DFT results

At the scalar-relativistic Hartree-Fock level, a two-atom system of uncharged S and Rh in free space (most stable electronic state found, E = 0 for the dissociated atoms) (remark: not checked against measurements) shows a V(r = 0.6 Å) of 756.5 eV, a V(r = 0.7 Å) of 460.3 eV, a V(r = 0.8 Å) of 285.3 eV, a V(r = 0.9 Å) of 171.7 eV, a V(r = 1 Å) of 103.3 eV and a V(r = 1.1 Å) of 62.98 eV.

According to scalar-relativistic PBE0, a two-atom system of uncharged H and Hf in free space (most stable electronic state found, E = 0 for the dissociated atoms) (remark: not checked against measurements) has a V(r = 0.3 Å) of 488.2 eV, a V(r = 0.35 Å) of 333.6 eV and a V(r = 0.4 Å) of 236.3 eV.

According to scalar-relativistic PBE0, a two-atom system of uncharged N and Co in free space (most stable electronic state found, E = 0 for the dissociated atoms) (remark: not checked against measurements) has a V(r = 0.4 Å) of 763.8 eV, a V(r = 0.45 Å) of 547.0 eV, a V(r = 0.5 Å) of 386.4 eV, a V(r = 0.6 Å) of 193.8 eV, a V(r = 0.7 Å) of 101.0 eV and a V(r = 0.8 Å) of 54.58 eV.

According to scalar-relativistic MP2, an isolated pair of neutral Rb and Mo atoms (lowest electronic state found, relative to the separate atoms) (remark: not checked against measurements) has a V(r = 1 Å) of 198.9 eV, a V(r = 1.1 Å) of 129.7 eV, a V(r = 1.2 Å) of 85.52 eV, a V(r = 1.3 Å) of 56.94 eV, a V(r = 1.4 Å) of 38.16 eV and a V(r = 1.5 Å) of 25.74 eV.

At the scalar-relativistic ωB97M-V level, a two-atom system of uncharged Br and Hg in free space (most stable electronic state found, E = 0 for the dissociated atoms) (remark: not checked against measurements) shows a V(r = 0.35 Å) of 9578.8 eV, a V(r = 0.4 Å) of 6612.9 eV, a V(r = 0.45 Å) of 4666.3 eV, a V(r = 0.5 Å) of 3320.7 eV, a V(r = 0.6 Å) of 1772.0 eV and a V(r = 0.7 Å) of 1025.9 eV.

According to scalar-relativistic r2SCAN, an isolated pair of neutral Ba atoms (lowest electronic state found, relative to the separate atoms) (remark: not checked against measurements) has a V(r = 0.8 Å) of 808.6 eV, a V(r = 0.9 Å) of 522.9 eV, a V(r = 1 Å) of 350.4 eV, a V(r = 1.1 Å) of 244.4 eV, a V(r = 1.2 Å) of 175.1 eV and a V(r = 1.3 Å) of 127.2 eV.

At the scalar-relativistic PBE0 level, an isolated pair of neutral Li and Ir atoms (lowest electronic state found, relative to the separate atoms) (remark: not checked against measurements; lacks spin-orbit coupling, which matters here) shows a V(r = 0.7 Å) of 120.5 eV, a V(r = 0.8 Å) of 71.66 eV, a V(r = 0.9 Å) of 42.90 eV, a V(r = 1 Å) of 25.83 eV, a V(r = 1.1 Å) of 15.76 eV and a V(r = 1.2 Å) of 9.863 eV.

According to scalar-relativistic LDA, a two-atom system of uncharged Mg and Cs in free space (most stable electronic state found, E = 0 for the dissociated atoms) (remark: not checked against measurements) has a V(r = 0.5 Å) of 1232.2 eV, a V(r = 0.6 Å) of 733.8 eV, a V(r = 0.7 Å) of 452.0 eV, a V(r = 0.8 Å) of 281.5 eV, a V(r = 0.9 Å) of 181.6 eV and a V(r = 1 Å) of 122.7 eV.

At the scalar-relativistic LDA level, a two-atom system of uncharged As and Ir in free space (most stable electronic state found, E = 0 for the dissociated atoms) (remark: not checked against measurements) shows a V(r = 0.35 Å) of 8699.6 eV, a V(r = 0.4 Å) of 5947.6 eV, a V(r = 0.45 Å) of 4194.3 eV, a V(r = 0.5 Å) of 3001.8 eV, a V(r = 0.6 Å) of 1565.8 eV and a V(r = 0.7 Å) of 868.7 eV.

According to scalar-relativistic MP2, a two-atom system of uncharged Li and Ti in free space (most stable electronic state found, E = 0 for the dissociated atoms) (remark: not checked against measurements) has a V(r = 2.2 Å) of 0.257 eV.

According to scalar-relativistic CCSD(T), an isolated pair of neutral Ni and Ag atoms (lowest electronic state found, relative to the separate atoms) (remark: not checked against measurements) has a V(r = 0.9 Å) of 217.1 eV, a V(r = 1 Å) of 137.5 eV, a V(r = 1.1 Å) of 87.58 eV, a V(r = 1.2 Å) of 55.74 eV, a V(r = 1.4 Å) of 22.04 eV and a V(r = 1.5 Å) of 13.43 eV.

According to scalar-relativistic r2SCAN, a two-atom system of uncharged Y and Lu in free space (most stable electronic state found, E = 0 for the dissociated atoms) (remark: not checked against measurements) has a V(r = 1.4 Å) of 38.08 eV, a V(r = 1.5 Å) of 25.00 eV, a V(r = 1.6 Å) of 16.37 eV, a V(r = 1.8 Å) of 6.959 eV, a V(r = 2 Å) of 2.459 eV and a V(r = 2.2 Å) of 0.514 eV.